DFT results

[HSE06-D3//r²SCAN+rVV10] SF6 on fluorinated anatase TiO2(101) (5.2 terminal and 5.2 bridging F per nm²), coverage 0.86 per nm², intact (remark: not checked against measurements): adsorption energy (negative if bound) = -0.24 eV